Calculated properties

At the MACE-MPA-0 (machine-learned potential) level, orthorhombic Bi9Cd4Sr9 in #55 ((010) in-plane biaxial strain of +2%, no out-of-plane cell relaxation) shows a ΔE vs. the undeformed cell of 5.704 meV per atom and a direction-averaged in-plane stress σ_ip (positive for tension) of 1.213 GPa.

At the r²SCAN+rVV10 level, tetragonal Cr4W4Ta in #139 (at a pressure of 3 GPa) shows a cell volume per atom of 14.0 Å3/atom.

According to r2SCAN meta-GGA, tetragonal CuZn7O8 in #123 (biaxial ε_∥ = +2%, (110) plane) has a net magnetic moment μ of 0.06 μB per atom.

At the PBEsol+SOC level, cubic AuRh2Ge in #225 shows a cell volume per atom of 14.6 Å3/atom.

At the DFT (PBEsol) level, tetragonal SnScGd in #139 shows a net magnetic moment μ of 2.59 μB per atom.

At the r2SCAN meta-GGA level, Li9NSe3 in Pm-3m shows a calculated min. direct gap of 2.739 eV.

At the r2SCAN meta-GGA level, tetragonal SnLi2MgS4 in #121 shows a calculated density of 2.694 g/cm³, a mean distance to the closest neighbouring atom of 2.416 Å, a cell parameter a of 5.563 Å, a cell length c of 11.36 Å and an average distance from the Li site to its 4 nearest neighbors of 2.420 Å.

At the DFT (PBEsol) level, tetragonal Fe4MoV5 in #123 shows a near-Fermi-level density of states (DOS, window half-width ≈ 0.2 eV) of 1.111 states/eV per atom, a largest atomic spin magnetic moment of 0.897 μB, a MAE per atom (> 0 for easy axis) of -0.005 meV per atom, a uniaxial magnetocrystalline anisotropy constant K_u (positive for easy axis) of -0.062 MJ/m³, a local orbital moment on the most magnetic species of 0.015 μB and a polycrystalline shear modulus in the Voigt-Reuss-Hill approximation of 77.74 GPa.

According to DFT (PBEsol), tetragonal B4P3As in #121 (ε_[001] = -2%, uniaxial) has a cell volume per atom of 11.9 Å3/atom.

According to GLLB-SC, NaBrF2 in R-3m (at 10 GPa) (remark: doubtful: the differences between the cells may be largely numerical noise or rounding) has a conduction-band effective mass of 1.26 m_0.

According to PET-MAD-S 1.6 (machine-learned potential), monoclinic TiAlLaO5 in #15 (biaxial ε_∥ = -1.5%, (001) plane) has a ΔE vs. the undeformed cell of 4.720 meV per atom and a direction-averaged in-plane stress σ_ip (positive for tension) of -4.100 GPa.

At the HSE06 hybrid DFT level, tetragonal InCa2BaO4F in #140 (lattice fixed to that of BaCa2GaO4F) shows a calculated band-gap energy of 5.07 eV.

At the DFT (PBEsol) level, tetragonal ZrHfO4 in #88 (biaxial ε_∥ = +0.5%, (001) plane) (remark: without LO-TO splitting) shows an ω_max(Γ) of 691 cm^-1.

At the r2SCAN meta-GGA level, rhombohedral BSc3Al3Sb7 in #160 shows a calculated density of 4.209 g/cm³, a mean distance to the closest neighbouring atom of 2.655 Å, a cell parameter a of 4.331 Å, a cell length c of 78.61 Å and an average distance from the Sc site to its 4 nearest neighbors of 2.824 Å.

At the r2SCAN meta-GGA level, monoclinic CaSbO3 in #12 shows a polycrystalline shear modulus in the Voigt-Reuss-Hill approximation of 49.43 GPa, an aggregate Young's modulus Y (VRH) of 133.2 GPa, a ν_VRH of 0.347, a longitudinal acoustic velocity (polycrystalline average) of 6.410 km s⁻¹ and a v_t (polycrystal) of 3.099 km s⁻¹.

According to r2SCAN meta-GGA, trigonal VMoTiO6 in #163 (lattice fixed to that of TiMoTaO6) has a mean distance to the closest neighbouring atom of 2.024 Å and an average distance from the V site to its 6 nearest neighbors of 2.033 Å.

At the r2SCAN meta-GGA level, monoclinic PbBa2TeO6 in #12 (remark: doubtful) shows a conduction-band effective mass of 0.42 m_0.

At the SevenNet-0 (machine-learned potential) level, trigonal AlInPSb in #156 (lattice fixed to that of InGaPSb) shows a polycrystalline shear modulus in the Voigt-Reuss-Hill approximation of 18.25 GPa, an aggregate Young's modulus Y (VRH) of 49.08 GPa, an elastic stiffness coefficient c11 of 81.47 GPa, an elastic stiffness coefficient c12 of 42.48 GPa, an elastic stiffness coefficient c13 of 35.00 GPa and an elastic stiffness coefficient c33 of 85.44 GPa.

According to PET-OMat-S (machine-learned potential), Au7Ni in I4/mmm has a polycrystalline shear modulus in the Voigt-Reuss-Hill approximation of 15.23 GPa, an aggregate Young's modulus Y (VRH) of 44.10 GPa, an elastic stiffness coefficient c11 of 152.0 GPa, an elastic stiffness coefficient c12 of 133.0 GPa, an elastic stiffness coefficient c13 of 136.2 GPa and an elastic stiffness coefficient c33 of 151.6 GPa.

At the HSE06 hybrid DFT level, tetragonal ScLiK2Br6 in #87 (biaxial ε_∥ = +0.75%, (001) plane) shows a cell parameter a of 7.456 Å, a cell length c of 10.93 Å, a calculated density of 3.331 g/cm³, a mean distance to the closest neighbouring atom of 2.815 Å, a minimum distance from Br to its nearest neighbors of 2.653 Å and a distance from bromine to the furthest atom in its first coordination sphere of 2.812 Å.

At the DD-RSH-CAM level, rhombohedral Ga2MgS4 in #160 shows a calculated band-gap energy of 1.95 eV.

At the HSE06 hybrid DFT level, VCo3 in Pm-3m (+2% biaxial strain in the (111) plane) shows a calculated band-gap energy of 0.00 eV.

At the HSE06+D3 level, C5FeO5 in C2/c (at 2 GPa) shows a distance from iron to the furthest atom in its first coordination sphere of 1.791 Å and a ΔV/V_0 of -12.97 %.

At the sX-LDA level, cubic VS2 in #205 (UUDD spin arrangement) shows a net magnetic moment μ of 0.00 μB per atom.